Computed values

crystal	space group	functional	result
LiZn2BO4	I-42m	DFT (r2SCAN)	DOS effective mass of electrons mde 0.39 m₀; effective electron mass mn* in the direction of lowest mass 0.37 m₀; heaviest principal electron mass 0.41 m₀; splitting between the lowest and next conduction bands at the conduction band minimum 3.25 eV; hole density-of-states effective mass 4.39 m₀; hole effective mass in the lightest direction 1.53 m₀
Pa3Ir	I-42m	DFT (r2SCAN)	Fermi velocity 1.57 10⁵ m/s
RbLuI3	P63/mmc	r2SCAN+rVV10	lowest principal plasma energy 1.16 eV; flat-surface solar absorptance 80 %
K2TiO2S	C2/c	hybrid DFT (HSE06)	ΔEf -2.2 eV atom⁻¹
Ba3CaTi4O12	Cm	hybrid DFT (HSE06)	theoretical bandgap 3.5 eV
Li2PO2N	Cmc21	hybrid DFT (HSE06)	theoretical minimum direct band gap 7.61 eV
Sr2Bi3Sb3	P4mm	r2SCAN+rVV10	bandwidth of hyperbolic dispersion 0.00 eV; C* 4; lightness L* 90; a* 1; yellowness (b*) 4; lowest principal plasma energy 6.44 eV
Li2TlBO3	Pmmn	DFT (r2SCAN)	magnetization M 0.0 Bohr magnetons per atom